## Cl at the Σ13 (431)[-111] symmetric tilt grain boundary in fcc Cu, one solute atom per 0.98 nm²
RPBE results
remark: the same calculation in r2SCAN missed its lab check
min E_seg vs. substitutional solute in bulk Cu (E_seg < 0: segregation favored): -1.04 eV